Calculated properties

crystal	symmetry	system	theory	remark	result
(0 1 0) ordered AlP0.25As0.75 surface	Cm	film 7.9 angstroms in thickness	r2SCAN	-	ionization energy 5.86 eV
ordered Zr0.5Ti0.5S3	Pm	-	PET-OMat-S+D3(BJ) (machine-learned potential)	-	volume 18.9 Å³/atom
Li	-	(0001) film, about 10 Å thick	PBEsol	-	lattice constant a 3.053 Å; mean distance to the nearest neighbour 2.983 Å; height between the outermost atoms 7.260 Å
CdInGaSe4	I-4	-	PBE	doubtful	mean electronic relative permittivity 7.622; long-wavelength refractive index (mean over directions) 2.761
ordered InGa0.5Al0.5O3	R3	neutral gallium vacancy, cell size N_atoms = 40	PBE	-	mean outward shift of the defect site's first shell of neighbours 0.224 Å; largest shift of a host atom 0.343 Å
Al4BAs4Sb	Cm	-	PET-MAD-S 1.6 (machine-learned potential)	-	formation energy -0.32 eV/atom
(11-20) ordered ZnS0.5Se0.5 surface	R3m	film 7.8 angstroms in thickness	HSE06@PBE	-	electron affinity 3.35 eV
Ga3AlS6	Cm	-	PET-OMat-S+D3(BJ) (machine-learned potential)	-	formation energy -0.83 eV/atom
SnSi5GeC5	Pm	-	PET-MAD-S 1.6 (machine-learned potential)	-	formation energy 0.19 eV/atom
(1 0 0) FeB-type hafnium monosilicide surface	-	film 13.7 angstroms in thickness	LDA	-	work function 3.08 eV
(0 1 0) InPb surface	C2/m	film 10.3 angstroms in thickness	PBEsol	-	work function 3.89 eV
body-centered cubic gold	-	substitutional magnesium impurity, sublattice concentration 1/32	PBEsol	-	density of states within about 0.4 eV of the Fermi level 0.281 states/eV per atom
Ag3In	Fmmm	-	PBEsol	-	density of states within about 0.4 eV of the Fermi level 0.284 states/eV per atom
Ni2InSb	Pmn21	-	PBE	-	density of states within about 0.2 eV of the Fermi level 0.385 states/eV per atom
PtCu3	Pm-3m	(111) surface, 6.5 Å film	WC	doubtful	density of states within about 0.2 eV of the Fermi level 0.415 states/eV per atom
(0001) delta-Al3Ni2 surface	-	film 9.7 angstroms in thickness	PET-OMat-S (machine-learned potential)	-	surface energy 1.66 J/m2
Ba2YCu3O8	P4/mmm	neutral oxygen vacancy (site 3 of 3), 28-atom cell, μ_i = μ_i(pure element)	PBE	-	formation energy -0.20 eV
Ni3Cl5Br	Cm	-	TASK	-	net magnetic moment 0.67 μB/atom
(10-10) LuSc2N3 surface	P-3m1	film 8.4 angstroms in thickness	PBEsol	-	surface energy 3.40 J/m2
ordered W0.5Mo0.5Si2	Cmmm	neutral antisite tungsten on the molybdenum sublattice, 36-atom cell, μ_i = μ_i(pure element)	SevenNet-l3i5 (machine-learned potential)	-	formation energy 0.50 eV
PtNiSi2	Pmn21	(100) surface, 5.2 Å film	SevenNet-0 (machine-learned potential)	-	surface energy 1.06 J/m2
ordered Si0.75Ge0.25O2	C2	-	r2SCAN	-	lattice constant a 7.053 Å; lattice constant b 7.044 Å; lattice constant c 6.922 Å
Hf2Sn2TeS3Se4	P1	-	PBE0	-	calculated band gap 2.29 eV
ordered Sb2S1.5Se1.5	P2/m	isolated sheet, 3-layer-thick film	PBE+D3(BJ)	-	mean distance to the nearest neighbour 2.724 Å; height between the outermost atoms 26.05 Å; mean spacing of the layers 9.538 Å
AlBP2	P-4m2	-	r2SCAN	doubtful: the cell and its end members may not have kept one structure	energy of mixing from AlP and BP in the F-43m structure 278.1 meV/atom
Bi2Te2S	R-3m	isolated sheet, 2-layer-thick film	PBE0@PBE	-	ionization energy 5.53 eV
(0 0 1) W5Mo2 surface	C2/m	film 10.5 angstroms in thickness	PBE	-	surface energy 3.38 J/m2
Fe3Co4Ni5	Pmmm	substitutional gallium on the nickel site (site 3 of 3), 20% Ga doping	RPBE	-	density of states within about 0.4 eV of the Fermi level 0.882 states/eV per atom; spin polarisation near the Fermi level -53.95 %; net spin moment of the cell 16.47 μB; largest spin moment on one atom 2.710 μB
(11-20) Ge2SiC surface	P3m1	film 8.8 angstroms in thickness	r2SCAN	doubtful: it includes the strain energy of another functional's geometry	surface energy 0.39 J/m2
ordered Cs0.5Rb0.5Br0.5I0.5	I4/mmm	-	PET-OMat-S (machine-learned potential)	-	transverse speed of sound in a polycrystal 1.030 km/s; elastic Debye temperature 97.40 K
Ga2NAs	P3m1	-	PBEsol	-	volume 16.6 Å³/atom
monoclinic molybdenum ditelluride	-	isolated sheet, 2-layer-thick film	PBE+D2	-	density of states within about 0.2 eV of the Fermi level 0.308 states/eV per atom